DFT results

B2GP-PLYP-D3(BJ)//ωB97X-D3(BJ) run on O atom elimination from TeO(OH) upon gas-phase electron capture to leave the Te(OH)⁻ anion (remark: not checked against measurements) finished: thermochemical threshold at 0 K = 2.05 eV
rev-vdW-DF2 run on a 4-layer stack of MoSe2 in AbA BcB AbA BcB stacking, sites lettered from the bottom, anions in capitals, doped by two symmetric gates, carriers at 300 K, atoms held fixed, steps are vacuum above minus below, each extrapolated to the plane midway between the outermost atoms (remark: the same calculation in r2SCAN+rVV10 missed its lab check) finished: ΔV at n_e = 3×10¹³ cm⁻² = -37.1 mV
r2SCAN-D4//PBE0-D3(BJ) run on gas-phase reaction ZnH(vinyl) → ZnH2 + C2H2 (remark: not checked against measurements) finished: molar enthalpy of reaction, Δ_rH_m, at 298 K = 173.9 kJ/mol
HSE06 on r2SCAN geometries run on amorphous 1:2:1 indium-gallium-zinc oxide, O atom (bonded to 1 In, 1 Ga and 1 Zn; 3.36 Å from the defect) at interstitial H (charge +1; as a hydroxyl; nearest metals In at 2.5 Å, Ga at 2.5 Å, In at 2.6 Å, Ga at 3.0 Å and Ga at 3.0 Å) (remark: such values missed their lab check; a learned potential made the glass; includes a lasting rearrangement of the glass) finished: C_Q(¹⁷O) = 6.02 MHz
PBE0-D3(BJ)//ωB97X-D3(BJ) run on the gas-phase dissociation GeMeI2 → GeI2 + CH3 (remark: not checked against measurements) finished: energy required to break the bond at T = 0 K = 1.46 eV
rev-vdW-DF2 on r2SCAN+rVV10 geometries run on one Zn atom on free-standing graphene with a divacancy whose 4 rim atoms are replaced by N (remark: the same calculation in r2SCAN+rVV10 missed its lab check) finished: E_b at the lowest-energy site, relative to the free atom (positive = bound) = 3.39 eV, ΔE_min (ref. adatom on pristine sheet) = -3.26 eV
PBE0-D3(BJ) run on gaseous Al(CH3)ClI finished: Al–C distance, centre to ligand = 1.93 Å, Al–Cl distance, centre to ligand = 2.093 Å, Al–I distance, centre to ligand = 2.465 Å, q_IAO(Al) of the central atom = 0.91 e, atoms-in-molecules (AIM) charge of the central Al = 2.28 e
DD-r2SCAN run on baddeleyite-type HfO2, Br atom occupying an O lattice site, O sublattice position coordinated by 3 Hf atoms, mean separation 2.08 Å, total spin magnetization 0 μB (charge state +1), 1 μB (charge state 0) (remark: the host also self-traps holes; such values missed their lab check) finished: E_em for hole capture at q = 0 (vertical, if radiative) = 4.69 eV
r2SCAN+rVV10 run on PH3 adsorbed on bare bixbyite Y2O3(111), coverage 0.52 per nm², intact (remark: not checked against measurements) finished: binding energy to the surface (negative if bound) = -0.65 eV
transition-state theory on r2SCAN+rVV10 run on α-cristobalite SiO2(101) with 4.9 single Si-OH groups per nm², reaction O-AlMe(OiPr)* + H → O-AlMe* + iPrOH (ligand's removal by a hydrogen atom; following O-H* + AlMe2(OiPr) → O-AlMe(OiPr)* + CH4; the grafted Al is bonded to one O and one OH of the surface), surface supercell of 1.63 nm² (remark: not checked against measurements; the products lie above the transition state) finished: log₁₀ of the rate of crossing the barrier from the gas, per free site, in s⁻¹, at p = 1 Torr and T = 100 °C = -7.6, log₁₀ of the rate of crossing the barrier from the gas, per free site, in s⁻¹, at p = 1 Torr and T = 200 °C = -4.9, log₁₀ of the rate of crossing the barrier from the gas, per free site, in s⁻¹, at p = 1 Torr and T = 300 °C = -3.2, log₁₀ of the rate of crossing the barrier from the gas, per free site, in s⁻¹, at p = 1 Torr and T = 400 °C = -1.9
B2GP-PLYP-D3(BJ)//ωB97X-D3(BJ) run on gas-phase electron–CHBrI2 collision process yielding the CHI2⁺ fragment ion, a neutral Br atom and 2 free electrons (remark: this method's mean absolute error is over its lab check's limit) finished: thermochemical threshold at 0 K = 10.16 eV
transition-state theory on HSE06-D3(BJ)//r2SCAN+rVV10 run on amorphous Si2N2O with 1.7 NH2, 3.4 OH and 3.4 NH per nm², reaction O-H* + GeH4 → O-GeH3* + H2, 1.18 nm² cell, gas at 10 Pa (remark: r2SCAN+rVV10 missed its lab check on sticking probabilities; its edge-sharing tetrahedra may be unusually reactive; one patch of a glass that a learned potential made; the slab has a lower form) finished: Arrhenius activation energy of the reaction from the adsorbed state at 250 °C = 1.60 eV, log k (base 10, k in s⁻¹) for the surface reaction from the adsorbed state at 250 °C = -4.3, log10 k_r (reverse reaction, k_r in s⁻¹) at 250 °C = -5.8, log10 of the reaction probability per impingement at T = 250 °C = -16.2
harmonic transition-state theory on optB88-vdW//rev-vdW-DF2 run on CH3C(CH2)NH2* → CH3C(CH2)NH* + H* on the Si-terminated NiSi2(111) surface (remark: the same calculation in rev-vdW-DF2 missed its lab check on barriers) finished: log10 of the rate constant of the forward reaction in s⁻¹ at 200 °C = 7.8, log10 of the rate constant of the forward reaction in s⁻¹ at 300 °C = 8.6, log10 of the rate constant of the forward reaction in s⁻¹ at 400 °C = 9.2, log10(k_rev/s⁻¹) at 300 °C, per site at unit coverages = 5.1, reactive sticking coefficient at 300 °C (log10) = 0.0
GGA-PBEsol run on Sn3 cluster on H-terminated Si(111) (one H per top Si atom), lowest-energy structure found, unreacted with the surface (remark: the same calculation in r2SCAN+rVV10 missed its lab check; rests on an intact structure that is metastable against reacting with the surface; the program warned about an electronic state; a cluster changed between flat and heaped in this method) finished: E_bind per atom, free-atom reference (positive = stable) = 2.32 eV
TASK on r2SCAN geometries run on 3C-SiC (space group F-43m) doped with 1.5×10²¹ cm⁻³ Bi occupying 3.12% of the C sites, without spin-orbit coupling, periodic arrangement of neutral dopant atoms, undoped bulk r2SCAN cell dimensions (remark: not checked against measurements; the valence band edge is ill-defined) finished: computed mean energy of the second-lowest impurity band in the gap (above the valence band edge) = 0.44 eV, computed bottom of the second-lowest impurity band in the gap (above the valence band edge) = 0.26 eV, computed top of the second-lowest impurity band in the gap (above the valence band edge) = 0.65 eV, filling of the second-lowest impurity band in the gap = 100 %, share on Bi of the second-lowest impurity band in the gap = 28 %, share on Bi's neighbors of the second-lowest impurity band in the gap = 13 %
detailed balance with unit sticking on optB88-vdW//rev-vdW-DF2 run on surface-bound HF on IrSi (011) in the b < a < c axis setting, Si-terminated (remark: the same calculation in rev-vdW-DF2 missed its lab check on binding energies) finished: log10 of the thermal desorption rate constant k_des in s⁻¹ at 200 °C = 10.8, log10 of the thermal desorption rate constant k_des in s⁻¹ at 300 °C = 11.2, log10 of the thermal desorption rate constant k_des in s⁻¹ at 400 °C = 11.6